formula & case & method & remark & result \\
\hline
sinoite (disilicon dinitride oxide) & Si-site Ag & HSE06 hybrid DFT & - & FWHM at 300 K of the luminescence from electron capture by a centre of charge -1 0.64 eV \\
La-substituted AlN in the zinc blende structure, with a La cation site fraction of 25% & relaxed lattice parameters and positions (zero stress), one Al36La12N48 SQS, no configurational averaging & DFT-LDA & not checked against measurements & energy relative to the wurtzite phase 98.4 meV per formula unit \\
aqueous cleavage of the Si-N bond of Si(NH2)2F-NHSiH3 (a cluster model of silicon nitride) by NH2OH (by its O) & 3 added explicit waters, c(etchant) = 1 mol/L, along the associative path & ωB97M-V/C-PCM//B3LYP-D4 & this method missed its lab check & free energy of the pre-reaction complex with respect to the isolated reactants at 25 °C 33.7 kJ/mol; activation free energy from the separated reactants to the first transition state (Si–O bond formation) at 25 °C 47.7 kJ/mol; relative free energy ΔG of the adduct IM1 at 25 °C (separated reactants taken as zero) 34.9 kJ/mol; Gibbs free energy of the second transition state (H transfer) relative to the separated reactants at 25 °C 36.8 kJ/mol; ΔG(IM2) relative to isolated reactants (adduct, T = 25 °C) 39.0 kJ/mol; Gibbs free energy of the third intermediate (adduct) relative to the separated reactants at 25 °C -10.9 kJ/mol \\
clean Mo(110) & reaction Mo(cht)(CO)3 → Mo(cht)(CO)3* (between the inhibitors; Mo(cht)(CO)3 = tricarbonyl(cycloheptatriene)molybdenum) at a full inhibitor layer of trimethoxy(propyl)silane (bound by Si(nPr)(OMe)3 → SiC5H13O2* + CH2O* + ½ H2; 2.0 per nm²), slab cell with a surface area of 1.54 nm² & optB88-vdW//r²SCAN+rVV10 & not checked against measurements; the inhibitors move aside, over an unknown barrier & reaction energy from the separated reactants to the adsorbed products -2.00 eV \\